Calculated properties

niobium disilicide (NbSi2) (P6222, hexagonal), Ga-for-Si substitution
functional: r2SCAN
QTAIM atomic charge q(Ga): -0.15 e
μ(Ga): 0 Bohr magnetons
Ω_rel: 2.8 Å3
shortest Ga-Si interatomic distance: 2.58 Å
shortest Ga-Nb interatomic distance: 2.65 Å

GaEt3 adsorbed on bare θ-TaN(0001), ending in Ta, 1.12 intact molecules per nm²
functional: rev-vdW-DF2
remark: the surface is metastable, as it has a lower form; at best metastable, as a reacted form is lower in r2SCAN+rVV10
minimum Ga-Ta distance between adsorbate Ga and surface Ta: 2.74 Å

Ni3Si (Pm-3m), Ag migration by the vacancy mechanism, on Ni's site, paired with a vacancy of Ni, rich limits set by the pure elements or spontaneous vacancies, ignoring other compounds
functional: r2SCAN
remark: this method missed its lab check; an upper bound; diffusion in real samples may be far faster
diffusion activation energy at the equilibrium vacancy concentration under Ni-rich conditions: 2.49 eV
diffusion activation energy at the equilibrium vacancy concentration under Si-rich conditions: 1.91 eV

beta-gallium oxide (C2/m, monoclinic), complex formed by a Hf-for-Ga substitution and the Ga vacancy, charge -1, spin 1/2, on the Ga site with 4 O at a mean 1.84 Å and the Ga site with 4 O at a mean 1.84 Å, about Cs symmetry, nucleus: Hf with 6 O at 2.04 to 2.08 Å, part of the defect, 3.74 Å from the atom with the most spin
functional: PBEsol on HSE06 geometries
remark: this charge is never the stable one
local spin population from Voronoi analysis: -0.001 electrons

monoclinic hafnium oxide (P21/c, monoclinic), complex formed by a Si-for-Hf substitution and an Y-for-Hf substitution, charge 0, spin 1/2, about C1 symmetry, nucleus: Hf with 7 O at 2.05 to 2.23 Å, 2.16 Å from the atom with the most spin
functional: HSE06
remark: a lower, rearranged state exists; the isotropic part lacks core polarization
A_iso(¹⁷⁷Hf): -9.50 MHz
¹⁷⁷Hf anisotropic hyperfine parameter b (A∥ = a + 2b): -0.47 MHz

clean (0001) surface of hexagonal La2O3, Si atom (in C3H9Si; bonded to 3 C, and to O of the surface) of reacted SiHMe3 (split into C3H9Si (on O) and H (on La)), surface concentration Γ = 0.83 nm⁻²
functional: r2SCAN+rVV10
remark: other products may be lower
length of the Si–C bond: 1.87 Å
Si–O(surf) bond length: 1.65 Å
height above the topmost non-hydrogen atom of the adsorbate-free surface: 2.2 Å

single layer of SnS-type SiSe, in a form with the cell's two metals shifted opposite ways, on the polar form's lattice
functional: r2SCAN
remark: not checked against measurements; the gap closes away from the polar form, so it's sensitive to the k-mesh; the gap closes, so it's sensitive to the k-mesh
energy relative to the polar phase: 319.15 meV per 4-atom cell

carbon substituting for oxygen together with added hydrogen near the amorphous SiO2/amorphous InGaZnO4 interface, 1.7 Å from interface 1 on the amorphous InGaZnO4 side
functional: HISS
remark: one site in one model; one charge is only metastable; the passivant doesn't stay bonded at the defect; includes a wider rearrangement of the stack; an unsure charge correction; the same calculation in HSE06 missed its lab check
+5/+4 trap level above the valence band edge of amorphous InGaZnO4: 5.19 eV

clean Rh(111) surface, band of the antisymmetric deformation of CH3 bonded to C (mixed with the umbrella of CH3 bonded to C; the lower in wavenumber of 2 such; one mode per cell) at the reacting site before the step Et* + H* → C2H6 (earlier: C2H6 dissociates at a bond to H), computational cell 1.0 nm² in area
functional: PBEsol
remark: not checked against measurements
I_IR per cell (E ⊥ surface): 0.9 km/mol

TiN(111), with a full layer of NH in the places of the next N, F atom (bonded to Ti of the surface) of reacted NF3 (split into F2HN (with H from the slab, with no bond to the surface) and F (on Ti)), coverage 1.08 per nm²
functional: PBEsol ΔSCF on r2SCAN+rVV10 geometries
remark: its lab check passed, but had no case like this; an idealized termination; other products may be lower
F 1s binding energy (referenced to the Fermi level, calibrated to one measured line): 684.95 eV

non-crystalline In–Ga–Zn oxide with [In]:[Ga]:[Zn] = 1:4:1, O atom (neighbours Ga at 1.83 Å (which has 5 O), Ga at 1.85 Å (5 O), In at 2.35 Å (7 O)), quenched sample no. 5, free of defects, convolved with a 1 eV broadening function, energies calibrated on the observed peak of ZnO
functional: LAK with a full core hole on r2SCAN geometries
remark: such values missed their lab check; a learned potential made the glass
photon energy at which the O K-edge absorption cross section first reaches 0.25 Mb: 532.30 eV
center of gravity of the O K-edge absorption from 528 to 548 eV: 538.86 eV
O K-edge XAS peak position (1st of 4 peaks): 533.8 eV
O K-edge XAS peak position (peak 2 of 4): 536.3 eV
oxygen K-edge NEXAFS peak position (3rd peak out of 4): 538.2 eV
energy position of peak 4 of 4 in the O K-edge X-ray absorption near-edge structure: 546.7 eV

I-doped 2H-MoSe2 (P63/mmc, 6.25% of Se sites substituted, 2.0×10²¹ cm⁻³), bulk layered material, ordered neutral dopants, lattice constants fixed at pristine r2SCAN+rVV10 values, SOC neglected
functional: LAK on r2SCAN+rVV10 geometries
remark: not checked against measurements; its carriers are neither clearly free nor bound
calculated mean height above the valence band edge of the majority-spin impurity band in the forbidden gap: 0.92 eV
calculated low-energy edge of the spin-majority impurity band (IB) in the forbidden gap, measured from the VB top: 0.50 eV
calculated majority-spin in-gap impurity band maximum above the valence band edge: 1.42 eV
occupancy of the majority-spin in-gap impurity band: 70 %
projection of the spin-up (majority) in-gap impurity band onto the I atom: 9 %
in-gap IB weight on the NN atoms of I (majority spin, ↑): 71 %